We ran rev-vdW-DF2 on the band of the rock of CH3 bonded to C (the 3rd highest in wavenumber of 3 such; one mode per cell) at the reacting site after the step O-H* + Mo(NtBu)2(NMe2)2 → O-Mo(NtBu)2(NMe2)* + HNMe2 on hydroxylated (101) face of α-cristobalite SiO2 with 4.9 OH nm⁻² present as single silanols (supercell cross-section 1.6 nm²) (remark: such values missed their lab check in r2SCAN+rVV10; the product may have lower forms; less sure, as it couples to atoms that were held) and found that its harmonic frequency is 551 cm^-1.